crystal; symmetry; method; K/μ; longitudinal wave velocity [km/s]; transverse sound velocity [km/s]; average speed of sound [km/s]; θ_Debye [K]; κ_min [W/(m·K)]
CrMn₇O₁₆; P2/m, monoclinic; r2SCAN+U; 1.56; 6.91; 4.07; 4.51; 603; 1.7